{"formula": "Ta6IrPd", "sg": "I4/mmm", "xc": "DFT-PBEsol", "D(E) averaged from about 0.2 eV below to about 0.2 eV above EF [states/eV per atom]": 0.870, "Voigt–Reuss–Hill shear modulus [GPa]": 63.26, "Young's modulus (Voigt–Reuss–Hill average) [GPa]": 174.1, "elastic stiffness coefficient c11 [GPa]": 353.1, "elastic stiffness coefficient c12 [GPa]": 177.6, "elastic stiffness coefficient c13 [GPa]": 182.6}
{"formula": "LaPt3Cu2", "sg": "P6/mmm", "case": "on the lattice of LaNi3Cu2", "xc": "DFT-r2SCAN", "D(E) averaged from about 0.2 eV below to about 0.2 eV above EF [states/eV per atom]": 0.440, "isotropically averaged Drude plasma energy [eV]": 5.181, "bare in-plane plasma frequency ωp,ab [eV]": 4.431, "ħω_p,c [eV]": 6.425, "ρ × λ (directional average) [10⁻¹⁶ Ω m²]": 11.43, "(ρλ)_ab [10⁻¹⁶ Ω m²]": 14.93}